Calculated properties

TaSiC2 (P63mc) by WC => density of electronic states g(E) within roughly 0.2 eV on either side of the Fermi level 0.344 states/eV per atom
Au3Mg (Pm-3m, cubic) by SCAN => density of electronic states g(E) within roughly 0.2 eV on either side of the Fermi level 0.310 states/eV per atom, average electron speed at the Fermi level 10.51 10⁵ m/s, polycrystalline shear modulus in the Voigt-Reuss-Hill approximation 23.18 GPa, VRH-averaged elastic modulus E 65.80 GPa, single-crystal elastic constant C11 159.4 GPa, single-crystal elastic constant C12 124.7 GPa